Calculated properties

We ran PBE+D3 on 3C-silicon carbide (-3% biaxial strain in the (001) plane, other dimensions held) and found that its energy relative to the unstrained cell is 32.88 meV/atom and its mean in-plane stress, positive in tension is -17.66 GPa.
When Ni4Si3Ge [Pm] (+1% uniaxial strain along [100]) is calculated with GGA-PBE, the energy relative to the unstrained cell is 0.601 meV/atom and the uniaxial stress, positive in tension is 1.773 GPa.
When antimony trisulfide [R3̄m] (-1.5% biaxial strain in the (0001) plane) is calculated with r2SCAN0+D4 (remark: doubtful: it includes the strain energy of another functional's geometry), the energy relative to the unstrained cell is 1.551 meV/atom.
We ran MACE-MPA-0 (machine-learned potential) on LaYAl₂O₆ [R32] (-0.8% biaxial strain in the (0001) plane) and found that its energy relative to the unstrained cell is 1.949 meV/atom and its mean in-plane stress, positive in tension is -3.639 GPa.